DFT results

amorphous Ta3N5, reaction Ta-N + CH3OH → Ta-OCH3 + H-N of one molecule with one Ta-N bond, at one 1.98 Å bond picked for a low transition state, with the attacked Ta bonded to 5 N, and the leaving N to 3 Ta at angles of 95° and 159° to the bond, in the product / r²SCAN+rVV10 (remark: a learned potential made the glass; the attacked bond doesn't fully break) / Ta···N separation of the attacked centre and the leaving atom: 2.17 Å / Ta–O_mol distance at the attacked Ta: 2.06 Å / distance d(O–H) between the molecule's O and the H being transferred: 3.62 Å / leaving N–transferred H separation: 1.04 Å